DFT results

At the DFT-r2SCAN level, the oxygen–beryllium complex (OP–BeIn) in InP (charge +2, Cs symmetry, local vibrational mode: the 8th highest of 8 found about its light atoms, in a phonon gap) (remark: its lab check passed, but had no case like this) shows an isotope shift of the harmonic wavenumber (¹⁸O in place of ¹⁶O at the defect's O) of -2.4 cm-1. At the DFT-r2SCAN level, the vacancy–sulfur complex (VN–SN) in GaN (charge +1, C1 symmetry, local vibrational mode: the 2nd highest of 3, in a phonon gap) (remark: its lab check passed, but had no case like this) shows an isotope shift of the harmonic wavenumber (³⁴S in place of ³²S at the defect's S) of -8.7 cm-1.